crystal, symmetry, theory, volume [Å³/atom]
Cu3GeTe2, P63/mmc, r2SCAN+rVV10, 19.8
Sc2NiB4, Ibam, GGA-PBEsol, 12.3